Calculated properties

wurtzite GaN, osmium dopant on a gallium site, charge +2, spin 1/2, about Cs symmetry, nucleus: Ga with 4 N at 1.93 to 2.03 Å, 3.27 Å from the atom with the most spin, mean of 2 alike / PBEsol on HSE06 geometries / nuclear quadrupole coupling constant (NQCC) of gallium-69: 24.1 MHz / net unpaired spin inside the atomic Voronoi polyhedron: 0.009 electrons